Simulation summary

Compound, Symmetry, Case, Method, Remark, Result
gaseous In(SH)⁺, -, "doublet, cation of: (sulfanyl)indium", ωB97X-D3(BJ), -, zero-point energy 0.221 eV
gas-phase dissociative electron attachment e⁻ + AlCl2(OSiMe3) → AlCl2⁻ + OSiMe3, -, -, r2SCAN-D4//ωB97X-D3(BJ), not checked against measurements, thermochemical threshold energy at 0 K 3.34 eV
low-cristobalite SiO₂(101) (single-silanol coverage: 4.9 nm⁻²), -, "band of the symmetric C-H stretch of CH2 bonded to two C (one mode per cell) at the reacting site after the step O-H* + Ru(EtCp)(dmpd) → O-Ru(EtCp)* + Hdmpd (dmpd = 2,4-dimethylpentadienyl), 1.6 nm² cell", r2SCAN+rVV10, such values missed their lab check in r2SCAN+rVV10; the product may have lower forms, harmonic wavenumber 2983 cm-1; anharmonic wavenumber (Morse estimate) 2850 cm-1; harmonic wavenumber with D in place of H 2173 cm-1
MoF(OH)(g) dissociating to MoF(g) and OH(g), -, -, CCSD(T)//ωB97X-D3(BJ), not checked against measurements, bond dissociation energy at 0 K 4.23 eV
surface decomposition of Cu(C₂H₅)* to Cu(C₂H₄)* + H* on the Al termination of θ-CuAl₂(001), -, -, harmonic transition-state theory on r2SCAN+rVV10//rev-vdW-DF2, "the same calculation in rev-vdW-DF2 missed its lab check on barriers; the barrier may be too low, as DFT didn't follow the whole path", "log10 of the forward rate constant in s⁻¹ (200 °C) 6.0; log10 of the forward rate constant in s⁻¹ (300 °C) 7.1; log10 of the forward rate constant in s⁻¹ (400 °C) 7.9; log10 of the backward rate constant in s⁻¹ (300 °C, per site at unit coverages) 8.4"
copper, No. 225, "exchange of a solute Ag atom with a neighboring Cu vacancy, 2.53 Å jump with fractional vector 0, 0.5, 0.5", RPBE, not checked against measurements, energy barrier 0.50 eV
RuF3 adsorbed on Al-terminated RuAl(100) precovered with 7.4 C per nm², -, 1.07 nm² cell, r2SCAN+rVV10//rev-vdW-DF2, the same calculation in rev-vdW-DF2 missed its lab check on clean surfaces; the surface itself rearranges; the layer rearranges into a lower form than its reference; the layer has a lower arrangement that the search missed; the search may have missed a lower arrangement of the layer, adsorption energy (negative if bound) -6.73 eV
gaseous RhO(OH)⁺, -, "doublet, cation of: hydroxooxorhodium", ωB97X-D3(BJ), -, Hirshfeld charge on the Rh atom 1.07 e; Hirshfeld charge on the lone O on the central Rh -0.07 e; Hirshfeld charge on the hydroxo ligand 0.00 e; Hirshfeld spin population on the Rh atom 0.46; Hirshfeld spin population on the lone O on the central Rh 0.60; Hirshfeld spin population on the hydroxo ligand -0.06
amorphous 3:1:2 indium-gallium-zinc oxide, -, "O atom (neighbours Zn at 1.96 Å (which has 4 O), Zn at 1.97 Å (4 O), In at 2.21 Å (6 O), Zn at 2.27 Å (5 O); 2.59 Å from the defect) at interstitial H (charge -1; as H on metal; nearest metals Ga at 1.6 Å, Zn at 2.1 Å, In at 3.1 Å, Zn at 3.2 Å and In at 3.3 Å)", r2SCAN meta-GGA, such values missed their lab check; a learned potential made the glass; usually not the lowest form at this charge; includes a lasting rearrangement of the glass, quadrupole coupling C_Q of ¹⁷O -2.75 MHz; field-gradient asymmetry η 0.83
"Si(100)-(2×1), with one H on each dimer atom", -, "surface Si atom (bonded to 3 Si, and to Hf of the adsorbate; level with the adsorbate-free surface's top heavy atom) beside the adsorbed product of the step Si-H* + HfCl4 → Si-HfCl3* + HCl, coverage 0.85 per nm²", HSE06 ΔSCF on r2SCAN+rVV10 geometries, "its lab check passed, but had no case like this; the product may have lower forms", "core-level Si 2p3/2 binding energy (from the vacuum level of the adsorbate-free surface, calibrated to one measured line) 103.74 eV; core-level Si 2p3/2 binding-energy shift (relative to the substrate's own line) -0.17 eV"
"indium gallium oxide (amorphous, 3 In per 1 Ga)", -, "O atom (bonded to 3 In; 2.95 Å from the defect) at an O vacancy (charge +2; the missing O was bonded to 3 In; nearest metals In at 2.3 Å, In at 2.4 Å, In at 2.5 Å, In at 2.8 Å and Ga at 3.7 Å)", LAK on r2SCAN geometries, such values missed their lab check; a learned potential made the glass, quadrupole coupling C_Q of ¹⁷O 3.17 MHz
diamond-cubic germanium, -, "interstitial argon diffusion, path: the lowest for long-range travel, charge 0", HSE06 hybrid DFT, -, migration barrier 1.33 eV
hexagonal Mg2Ni, P6222, r2SCAN structure, LAK + Boltzmann transport with a constant mean free path, not checked against measurements, "transverse orbital magnetoresistance Δρ/ρ (averaged over three axes, with field times mean free path at 100 T nm) 7.0 %; transverse orbital magnetoresistance Δρ/ρ (averaged over three axes, with field times mean free path at 1000 T nm) 140 %; longitudinal orbital magnetoresistance Δρ/ρ (averaged over three axes, with field times mean free path at 100 T nm) 4.0 %; longitudinal orbital magnetoresistance Δρ/ρ (averaged over three axes, with field times mean free path at 1000 T nm) 54 %"
gaseous Si(CF3)F, -, name: fluoro(trifluoromethyl)silicon, ωB97M-V//ωB97X-D3(BJ), -, Si 3p share of the extra electron's orbital in the relaxed anion 87 %; F 2p share of the extra electron's orbital in the relaxed anion 8 %; root-mean-square radius of the extra electron's orbital in the relaxed anion 1.9 Å
wz-AlN with a cation-site Yb concentration of 25%, -, "stress-free, one quasi-random Al36Yb12N48 cell", DFT (PBEsol), the same calculation in HSE06 missed its lab check; 4f levels left out, theoretical band gap (counting any defect levels) 3.11 eV
*CH₂CCH + *O → *CH₂CC + *OH on Mo(111), -, -, optB88-vdW//rev-vdW-DF2, not checked against measurements, reaction energy (each species adsorbed separately) 0.25 eV